Computed values

According to DFT (r2SCAN), ordered Sn₀.₁₂₅Si₀.₈₇₅ [P-43m, #215] has a wavenumber of the lowest-lying optical phonon at the Brillouin zone centre (negative if imaginary) of 106.2 cm⁻¹.
According to PET-OMAD-S (machine-learned potential), HfSiCSn [Pmm2, #25] has a wavenumber of the lowest-lying optical phonon at the Brillouin zone centre (negative if imaginary) of 57.62 cm⁻¹.
At the SevenNet-0+D3(BJ) (machine-learned potential) level, GaAl2B3N6 [Cm] shows a wavenumber of the lowest-lying optical phonon at the Brillouin zone centre (negative if imaginary) of 155.0 cm⁻¹.
According to PET-OMAD-S (machine-learned potential), Pb₃ZrTi₂O₉ (lead zirconium titanium oxide) [Cmm2, #35] (pressure: 7.5 GPa) has a wavenumber of the lowest-lying optical phonon at the Brillouin zone centre (negative if imaginary) of -33.23 cm⁻¹.
According to DFT-LDA, Ga₂Ru intermetallic [P4/mmm, #123] has a wavenumber of the lowest-lying optical phonon at the Brillouin zone centre (negative if imaginary) of 123.7 cm⁻¹.
According to DFT (PBEsol), ordered In₀.₇₅Ga₀.₂₅Te [Cmmm, #65] has a wavenumber of the lowest-lying optical phonon at the Brillouin zone centre (negative if imaginary) of 33.23 cm⁻¹.
According to PET-MAD-S 1.6+D3(BJ) (machine-learned potential), 2H-AgGaO2 [P63/mmc] (-3.6% biaxial strain in the (0001) plane, other dimensions held) has a wavenumber of the lowest-lying optical phonon at the Brillouin zone centre (negative if imaginary) of 22.78 cm⁻¹.
According to MACE-MPA-0 (machine-learned potential), TiMoN₂ (titanium molybdenum nitride) [P-6m2, #187] has a wavenumber of the lowest-lying optical phonon at the Brillouin zone centre (negative if imaginary) of -118.2 cm⁻¹.